Q: What does PET-OMat-S (machine-learned potential) give for the (0 1 0) orthorhombic Mo3WNb2 surface in Cmm2, No. 35 (9.0 Å film)?
A: The surface energy per unit area is 2.62 J/m^2.

Q: What does WC give for the (1 1 0) rock salt zirconium(III) nitride surface in Fm-3m, No. 225 (11.4 Å film) (remark: doubtful: it includes the strain energy of another functional's geometry)?
A: The surface energy per unit area is 2.84 J/m^2.

Q: What does LDA (VWN) give for the (10-10) surface of hcp Ru in P63/mmc (18.8 Å film) (remark: doubtful: it includes the strain energy of another functional's geometry)?
A: The surface energy per unit area is 3.60 J/m^2.

Q: What does PET-MAD-S 1.6 (machine-learned potential) give for the (0 1 0) monoclinic BiLuLi2S4 surface in C2/m, No. 12 (7.7 Å film)?
A: The surface energy per unit area is 0.66 J/m^2.

Q: What does r2SCAN give for the (11-20) rhombohedral KO3Br surface in R3m, No. 160 (9.1 Å film) (remark: doubtful: it includes the strain energy of another functional's geometry)?
A: The surface energy per unit area is 0.19 J/m^2.

Task: estimate the MACE-MPA-0 (machine-learned potential) result for the (1 0 0) orthorhombic Al2GaAsSb2 surface in Imm2, No. 44 (6.4 Å film).
Answer: surface energy per unit area 0.48 J/m^2

Q: What does LDA (VWN) give for a (1 0 0) slab of orthorhombic titanium monosilicide (TiSi) in Cmmm, No. 65 (9.1 Å film) (remark: doubtful: it includes the strain energy of another functional's geometry)?
A: The surface energy per unit area is 2.05 J/m^2.

Q: What does PBE give for a (0001) slab of hexagonal trisilver arsenide (Ag3As) in P63/mmc, No. 194 (7.2 Å film)?
A: The surface energy per unit area is 0.59 J/m^2.

Task: estimate the r2SCAN+D4 result for the (0 0 1) monoclinic Al2Ga2SiO8 surface in C2/m, No. 12 (22.4 Å film).
Answer: surface energy per unit area 1.94 J/m^2

In the lab, GaAs (F-43m) shows a surface energy of 0.76 J/m² (single crystal, (110) face, double cantilever beam).
Q: What does PET-OMAD-S+D3(BJ) (machine-learned potential) give for the (10-10) surface of wurtzite GaAs in P63mc (3.4 Å film)?
A: The surface energy per unit area is 0.75 J/m^2.

Task: estimate the PBE result for the (10-10) hexagonal Hg2Na surface in P6/mmm, No. 191 (9.0 Å film).
Answer: surface energy per unit area 0.35 J/m^2

Task: estimate the PBE result for the (1 0 0) monoclinic Ru2GeSi surface in P21, No. 4 (4.8 Å film).
Answer: surface energy per unit area 1.66 J/m^2